DFT results

crystal & space group & system & functional & result \\
\hline
cubic Sc2O3 & Ia-3 & N on O's site next to Zr on Sc's site, charge -2, on the Sc site with 6 O at 2.08 to 2.16 Å, atom: Zr with 5 O at 2.08 to 2.38 Å and 1 N at 2.10 Å, part of the defect & r2SCAN & net Bader charge on Zr in the ground state 1.95 e \\
monoclinic zirconium oxide & P2_1/c & Nb replacing Zr neighboring a native O interstitial, charge state -1 & r2SCAN & Bader charge of one Zr atom 2.6 Å from the defect center 2.66 e; Bader charge of one Zr atom 2.7 Å from the defect center 2.66 e; Bader charge of one O atom 3.1 Å from the defect center -1.37 e; mean Bader charge per atom for 2 O atoms lying 3.2 Å from the defect center -1.34 e; mean Bader charge per atom for 2 O atoms lying 3.3 Å from the defect center -1.33 e; mean Bader charge per atom for 2 O atoms lying 3.5 Å from the defect center -1.29 e \\
bare GaN (10-10) substrate & - & Zr atom (bonded to 4 Cl, and to 2 N of the surface) of intact adsorbed ZrCl4, adsorbed at a surface density of 1.01 × 10¹⁴ per cm² & r2SCAN on r2SCAN+rVV10 geometries & net Bader charge of the zirconium atom in the ground state 2.34 e \\